Calculated properties

[r2SCAN + T-matrix and Boltzmann transport] GaInZnO4 in R3m, Ce_In, orientationally averaged, ordered configuration, 1×10²⁰ cm⁻³ defects in the +1 charge state, without scattering by free carriers (remark: this method missed its lab check on dopants that give free carriers; the defect's scattering is probably a little low; the real, disordered material conducts heat much less well): lattice thermal conductivity at 300 K with defect scattering from force-constant changes only = 22.7 W/m-K